Calculated properties

We ran r2SCAN on monoclinic C2 Cr2 Mo1 Ta1 [Pm, no. 6] and found that its mean distance from Cr to its 3 nearest neighbours is 1.996 Å.